Simulation summary

uncovered (-111) face of HfO₂ in the monoclinic phase, one impact of a neutral 75 eV Ar atom, incident along the normal, aimed at a point 0.1 Å from the highest Hf atom, on a line that passes 1.69 Å from O at the top and 0.10 Å from Hf 0.9 Å below the top, slab at 0 K, depths below the host's highest atom, negative above it | r2SCAN molecular dynamics (remark: the pseudopotentials make the closest collision's repulsion too high; one trajectory, not a mean) | net potential-energy increase ΔEp after 20.8 fs 48.07 eV | net potential-energy increase ΔEp after 27.3 fs 4.75 eV | net potential-energy increase ΔEp after 32.6 fs 6.39 eV | net potential-energy increase ΔEp after 37.8 fs 8.51 eV | net potential-energy increase ΔEp after 43 fs 10.64 eV | net potential-energy increase ΔEp after 84.2 fs 25.45 eV
Si(100)-(2×1), with one NH2 and one H on each dimer, and every NH2 on the same side of the row, recoil ejection of Si(NH2) from the surface, kick along the outward normal to the group Si(NH2) as a whole, which has 3 Si-Si bonds to the surface and whose Si lies 2.25 Å below the highest atom, 1.18 nm² cell at 0 K, one trajectory after a recoil of 8.5 eV | r2SCAN molecular dynamics | net potential-energy increase ΔEp after 8.71 fs 0.98 eV | net potential-energy increase ΔEp after 17.71 fs 2.78 eV | net potential-energy increase ΔEp after 29.71 fs 4.76 eV | net potential-energy increase ΔEp after 44.71 fs 5.53 eV | net potential-energy increase ΔEp after 62.31 fs 5.59 eV | net potential-energy increase ΔEp after 82.21 fs 6.12 eV
graphite(0001) slab, one impact of a neutral 5 eV Ar atom, incident at 45° from the normal, on a line that passes 1.90 Å from C at the top and 1.47 Å from C at the top, slab at 0 K, depths below the host's highest atom, negative above it | r2SCAN molecular dynamics (remark: the total energy wasn't well conserved; one trajectory, not a mean) | net potential-energy increase ΔEp after 80.6 fs 1.51 eV | net potential-energy increase ΔEp after 98.8 fs 1.26 eV | net potential-energy increase ΔEp after 117 fs 1.34 eV | net potential-energy increase ΔEp after 135.2 fs 1.25 eV | net potential-energy increase ΔEp after 153.3 fs 1.04 eV | net potential-energy increase ΔEp after 194.9 fs 0.52 eV
bare W(100), one impact of a neutral 25 eV He atom, incident along the normal, on a line that passes 0.42 Å from W at the top and 1.76 Å from W 1.5 Å below the top, slab at 0 K, depths below the host's highest atom, negative above it | r2SCAN molecular dynamics (remark: one trajectory, not a mean) | net potential-energy increase ΔEp after 0.4 fs 0.02 eV | net potential-energy increase ΔEp after 2.2 fs 0.10 eV | net potential-energy increase ΔEp after 4.1 fs 0.25 eV | net potential-energy increase ΔEp after 6 fs 1.48 eV | net potential-energy increase ΔEp after 8.5 fs 21.18 eV | net potential-energy increase ΔEp after 11 fs 2.78 eV
clean Pt(111), one impact of a neutral 6.8 eV Xe atom, incident at 30° from the normal, on a line that passes 1.38 Å from Pt at the top and 1.69 Å from Pt at the top, slab at 0 K, depths below the host's highest atom, negative above it | r2SCAN molecular dynamics (remark: one trajectory, not a mean) | net potential-energy increase ΔEp after 376.7 fs 1.01 eV | net potential-energy increase ΔEp after 418.7 fs 1.44 eV
rearranged form of amorphous SiO2 with F, one impact of a neutral 15 eV Ar atom, incident along the normal, aimed at a point 0.1 Å from the middle of the widest gap between the top atoms, on a line that passes 1.84 Å from F 0.5 Å below the top and 1.56 Å from O 1.2 Å below the top, slab at 0 K, depths below the host's highest atom, negative above it | r2SCAN molecular dynamics (remark: the total energy wasn't well conserved; one trajectory, not a mean; a learned potential made the glass) | net potential-energy increase ΔEp after 53 fs 3.89 eV | net potential-energy increase ΔEp after 63 fs 5.52 eV | net potential-energy increase ΔEp after 72.7 fs 7.74 eV | net potential-energy increase ΔEp after 133.5 fs 9.35 eV | net potential-energy increase ΔEp after 234.5 fs 6.86 eV | net potential-energy increase ΔEp after 354.5 fs 4.40 eV
bare Si0.5Ge0.5(100), with buckled dimers (p(2×2)), one impact of a neutral 50 eV Ar atom, incident at 75° from the normal, on a line that passes 1.98 Å from Ge at the top and 1.95 Å from Si 0.9 Å below the top, slab at 0 K, depths below the host's highest atom, negative above it | r2SCAN molecular dynamics (remark: one trajectory, not a mean) | net potential-energy increase ΔEp after 0.8 fs -0.02 eV | net potential-energy increase ΔEp after 5 fs 0.06 eV | net potential-energy increase ΔEp after 9.2 fs 0.41 eV | net potential-energy increase ΔEp after 13.4 fs 1.39 eV | net potential-energy increase ΔEp after 17.7 fs 2.76 eV | net potential-energy increase ΔEp after 22 fs 3.09 eV
clean Cu(110), recoil ejection of Cu from the surface, kick along the outward normal to the Cu atom, which has 7 Cu-Cu bonds to the surface and is outermost, 0.72 nm² cell at 0 K, one trajectory after a recoil of 4.723 eV | r2SCAN molecular dynamics | net potential-energy increase ΔEp after 14.92 fs 0.52 eV | net potential-energy increase ΔEp after 30.73 fs 1.39 eV | net potential-energy increase ΔEp after 45.58 fs 2.13 eV | net potential-energy increase ΔEp after 66.41 fs 2.92 eV | net potential-energy increase ΔEp after 87.26 fs 3.48 eV | net potential-energy increase ΔEp after 118.49 fs 4.00 eV